DFT results

Pbcn ZrO2 (100) slab in vacuum (6 cation layers), hkl in the 5.0 × 5.6 × 5.2 Å cell setting, 1 HF/29 Å² adsorbed on each face by r²SCAN+rVV10 (remark: not checked against measurements; the Pbcn crystal isn't quite a minimum) => relative change in interlayer spacing from the bulk value for cation layers 1 and 2 (layer 1 at the surface, mean of the two faces) -7.1 %, relative change in interlayer spacing from the bulk value for cation layers 2 and 3 (layer 1 at the surface, mean of the two faces) 3.5 %, relative change in interlayer spacing from the bulk value for cation layers 3 and 4 (layer 1 at the surface, mean of the two faces) -5.8 %